{"compound": "wurtzite magnesium telluride", "system": "ε_[11-20] = -3%, uniaxial", "method": "HLE16", "average high-frequency dielectric constant": 4.322, "zero-frequency electronic refractive index (directional average)": 2.079}
{"compound": "rubidium hexafluorotantalate", "space_group": "Fm-3m, No. 225", "system": "ε_[111] = +2%, uniaxial", "method": "DFT-PBEsol", "average high-frequency dielectric constant": 1.707, "zero-frequency electronic refractive index (directional average)": 1.306, "Δn (n_e − n_o)": 0.002}
{"compound": "calcium selenogallate", "space_group": "Cccm, No. 66", "method": "DFT-PBEsol", "average high-frequency dielectric constant": 7.529, "zero-frequency electronic refractive index (directional average)": 2.744}
{"compound": "yttrium fluorosulfide", "space_group": "Pnma, No. 62", "method": "DFT-PBEsol", "average high-frequency dielectric constant": 4.610, "zero-frequency electronic refractive index (directional average)": 2.147}
{"compound": "sodium lithium gold iodide NaLi₂AuI₄", "space_group": "I-42m, No. 121", "method": "DFT-r2SCAN", "average high-frequency dielectric constant": 3.523, "zero-frequency electronic refractive index (directional average)": 1.877, "Δn (n_e − n_o)": 0.045}
{"compound": "RbSbTe₂", "space_group": "R3m, No. 160", "method": "DFT-PBEsol", "remark": "doubtful", "average high-frequency dielectric constant": 13.23, "isotropic average of the lattice thermal conductivity tensor at 300 K [W/(m K)]": 1.385, "κ_L perpendicular to c at 300 K [W/(m K)]": 1.551, "lattice thermal conductivity κ_L along c at 300 K [W/(m K)]": 1.054, "average lattice thermal conductivity of the isotopically pure crystal at 300 K [W/(m K)]": 1.392, "zero-frequency electronic refractive index (directional average)": 3.638}
{"compound": "Sr4SnTe5", "space_group": "I4/mmm", "system": "+1.5% uniaxial strain along [001], other dimensions held", "method": "DFT-r2SCAN", "remark": "doubtful", "average high-frequency dielectric constant": 9.012, "zero-frequency electronic refractive index (directional average)": 3.002}
{"compound": "aluminum sulfide", "space_group": "Cc, No. 9", "method": "r2SCAN+D3(BJ)-ATM", "average high-frequency dielectric constant": 4.477, "zero-frequency electronic refractive index (directional average)": 2.116}